formula  symmetry  theory  single-crystal elastic constant C44 [GPa]  VRH Poisson's ratio  polycrystalline P-wave velocity [km s⁻¹]  isotropic aggregate VS [km s⁻¹]  elastic Debye temperature θD [K]
FePtNi2  P-6m2, #187  EAM (force field)  53.50  0.359  4.208  1.971  289.9